First-principles data

At the r2SCAN meta-GGA level, LaAc₃Al₄O₁₂ (space group R-3m) shows a distance to the next valence band of 0.00 eV.

According to r2SCAN+rVV10, Rb₂PbI₂F₂ (space group I4/mmm) has a distance to the next valence band of 0.56 eV.

According to r2SCAN meta-GGA, BiAsO4 (space group I41/a) has a distance to the next valence band of 0.24 eV.

According to r2SCAN+rVV10, BaSr₂PbS₄ (space group Imma) has a distance to the next valence band of 0.17 eV.